DFT results

Within r²SCAN, PbGd2F8 in C2/m is found to have an average spin moment per Gd atom including induced moments of 7 Bohr magnetons.

IrScAcO$_{6}$ in P312, No. 149 was studied in r²SCAN, where its average spin moment per Ir atom including induced moments equals 3 Bohr magnetons.

CrIn$_{3}$Cl$_{6}$ in R$\bar{3}$c, No. 167 was studied in r²SCAN+U+rVV10, where its average spin moment per Cr atom including induced moments equals 3 Bohr magnetons.

TaCr$_{2}$LaBa$_{2}$O$_{8}$ in P4/mmm, No. 123 was studied in r²SCAN, where its average spin moment per Cr atom including induced moments equals 3.52 Bohr magnetons.

Within r²SCAN+U, CuMg2TeO6 in P1, no. 1 is found to have an average spin moment per Cu atom including induced moments of 1 Bohr magnetons.

Within r²SCAN, Zn$_{2}$Ag$_{2}$F$_{7}$ in Fd$\bar{3}$m, No. 227 is found to have an average spin moment per Ag atom including induced moments of 0.50 Bohr magnetons.

Within r²SCAN+U, FeBa$_{2}$O$_{4}$ in P2$_{1}$/c, No. 14 is found to have an average spin moment per Fe atom including induced moments of 4 Bohr magnetons.

CrMnRu in Imma was studied in r²SCAN, where its average spin moment per Cr atom including induced moments equals 0.81 Bohr magnetons and its average spin moment per Mn atom including induced moments equals 1.36 Bohr magnetons.

Within r²SCAN+U+rVV10, FeLiBr$_{4}$ in I$\bar{4}$, No. 82 is found to have an average spin moment per Fe atom including induced moments of 5 Bohr magnetons.

Within r²SCAN, IrRhVTa in I$\bar{4}$m2, No. 119 is found to have an average spin moment per V atom including induced moments of 1.7 Bohr magnetons.

TiVGeN in P-3m1 was studied in r²SCAN (remark: With all its spins parallel, the crystal lies 9.7 meV per spin above this order in r2SCAN, which is far less than in the model. So its spins don't follow the model, and none of these values can be relied on), where its average spin moment per V atom including induced moments equals 0.94 Bohr magnetons.

ZnFe$_{2}$La$_{7}$ in P4/mbm, No. 127 was studied in r²SCAN, where its average spin moment per Fe atom including induced moments equals 1.48 Bohr magnetons.

Within r²SCAN+U, K2FeF4 in I4/mmm is found to have an average spin moment per Fe atom including induced moments of 4 Bohr magnetons.

Cu$_{2}$SrKCl$_{6}$ in P$\bar{1}$, No. 2 was studied in r²SCAN, where its average spin moment per Cu atom including induced moments equals 0.50 Bohr magnetons.

Ir$_{2}$CrV in P4/mmm, No. 123 was studied in r²SCAN, where its average spin moment per Cr atom including induced moments equals 2.12 Bohr magnetons.

Mn(NH3)2Cl2 in C2/m was studied in r²SCAN+U+rVV10, where its average spin moment per Mn atom including induced moments equals 5 Bohr magnetons.